Calculated properties

When an ordered alloy formed by replacing 1 out of every 16 Cu atoms with Mn in Cu (Fm-3m) (Cu15Mn cell with Im-3m symmetry, no net charge) is calculated with PBEsol, the lattice constant a_avg expressed for the parent unit cell is 3.578 angstrom. When an ordered alloy formed by replacing 1 out of every 16 Ru atoms with Mo in Ru (P63/mmc) (Ru15Mo (P-6m2), uncharged cell) is calculated with PBEsol, the lattice constant a_avg expressed for the parent unit cell is 2.698 angstrom and the average lattice parameter c referred to the host unit cell is 4.264 angstrom. When an ordered alloy formed by replacing 1 out of every 8 Ti atoms with Mn in TiN (Fm-3m) (neutral Ti7MnN8 cell of symmetry Fm-3m) is calculated with PBEsol, the lattice constant a_avg expressed for the parent unit cell is 4.197 angstrom.